Simulation summary

## Ti diffusion along the Σ13 (31-40)[0001] symmetric tilt grain boundary in hcp Ru
DFT (PBEsol) results
remark: the same calculation in r2SCAN missed its lab check; may depend on the cell's width
migration barrier of the Ti interstitial or interstitialcy (along [5-720]): 2.35 eV